Simulation summary

We ran HSE06 + one-dimensional multiphonon theory on a carbon–hydrogen defect pair (C_Si–Hᵢ) in beta-silicon nitride [P6₃/m] (total magnetization (μB): 1 for q = 0, 0 for q = -1, metastable minimum for q = 0) (remark: it has rearranged away from the named sites; one charge is never the lowest (negative U); from an extrapolated curve; other routes probably dominate; near or past the s-wave limit, so it only shows fast capture; such values missed their lab check badly, and real capture can be far faster) and found that its direct multiphonon capture cross-section at 300 K (hole capture at charge -1) is 3.9e-15 cm², its direct multiphonon capture cross-section at 150 K (hole capture at charge -1) is 6.7e-15 cm², its direct multiphonon capture cross-section at 450 K (hole capture at charge -1) is 3.5e-15 cm², its direct multiphonon capture coefficient at 300 K (hole capture at charge -1) is 4.5e-08 cm³/s and its activation energy of the capture cross-section near 300 K (hole capture at charge -1) is -0.01 eV.
When a titanium–vacancy defect pair (Ti_Si–V_C) in 4H-silicon carbide [P6₃mc] (hk configuration, C(h) and Si(k) sites, total magnetic moment 0 μ_B for q = +2 and 1 μ_B for q = +1) is calculated with HSE06 + one-dimensional multiphonon theory (remark: such values missed their lab check badly, and real capture can be far faster), the direct multiphonon capture cross-section at 300 K (hole capture at charge +1) is 8.3e-21 cm², the direct multiphonon capture cross-section at 150 K (hole capture at charge +1) is 9.7e-22 cm², the direct multiphonon capture cross-section at 450 K (hole capture at charge +1) is 2.7e-20 cm², the direct multiphonon capture coefficient at 300 K (hole capture at charge +1) is 7.6e-14 cm³/s and the activation energy of the capture cross-section near 300 K (hole capture at charge +1) is 0.08 eV.
We ran DD-r2SCAN + one-dimensional multiphonon theory with HSE06 coupling on Sn on Hf's site next to a vacancy of O in monoclinic HfO2 [P21/c] (on the O site with 3 Hf neighbours at a mean 2.08 Å, net spin 0 μB at charge +2 and 1 μB at charge +1, in a metastable form at charge +2) (remark: one charge is never the lowest (negative U); from an extrapolated curve; other routes probably dominate; depends on where the coupling is taken; such values missed their lab check badly, and real capture can be far faster) and found that its direct multiphonon capture cross-section at 300 K (electron capture at charge +2) is 6.6e-20 cm².
We ran DD-r2SCAN + one-dimensional multiphonon theory with HSE06 coupling on a gallium–carbon defect pair (Ga_Si–Cᵢ) in silicon (Si) (total magnetization (μB): 0 for q = +1, 1 for q = 0, metastable minimum for q = +1) (remark: one charge would lose its carrier to a band; such values missed their lab check badly, and real capture can be far faster) and found that its direct multiphonon capture cross-section at 300 K (hole capture at charge 0) is 5.3e-18 cm².
When the indium vacancy (V_In) in IGZO (InGaZnO₄) [P2/m] (ordered-cation cell, In site, coordination number 6 (O), d_avg = 2.19 Å, M = 2 μB (q = -1), M = 1 μB (q = -2)) is calculated with DD-r2SCAN + one-dimensional multiphonon theory with HSE06 coupling (remark: one charge is never the lowest (negative U); from an extrapolated curve; near or past the s-wave limit, so it only shows fast capture; such values missed their lab check badly, and real capture can be far faster), the direct multiphonon capture cross-section at 300 K (hole capture at charge -2) is 2.1e-15 cm².
We ran DD-r2SCAN + one-dimensional multiphonon theory with HSE06 coupling on a calcium dopant on a gallium site (Ca_Ga) in gallium nitride (GaN) (μ_tot(q = 0) = 1 μB, μ_tot(q = -1) = 0 μB) (remark: from an extrapolated curve; near or past the s-wave limit, so it only shows fast capture; such values missed their lab check badly, and real capture can be far faster) and found that its direct multiphonon capture cross-section at 300 K (hole capture at charge -1) is 2.6e-13 cm².